Crystal	Space group	Method	Result
Nd4O7Pd	#2	r²SCAN	average Bader charge of Nd 2.17 e; average Bader charge of Pd 0.72 e; average Bader charge of O -1.34 e
Cu2GePd6	#12	r²SCAN	average Bader charge of Pd -0.18 e; average Bader charge of Cu 0.28 e; average Bader charge of Ge 0.54 e
Fe2HfNb	#123	r²SCAN	average Bader charge of Hf 1.23 e; average Bader charge of Nb 0.78 e; average Bader charge of Fe -1.00 e
LaMnOSb	#129	r²SCAN	average Bader charge of La 2.01 e; average Bader charge of Mn 0.64 e; average Bader charge of Sb -1.28 e; average Bader charge of O -1.36 e